First-principles data

crystal; space group; functional; energy of mixing from Ca3SnO and Ca3SiO in the Pm-3m structure [meV/atom]
tetragonal ordered Ca₃Sn₀.₅Si₀.₅O; P4/mmm, #123; PBEsol; 3.043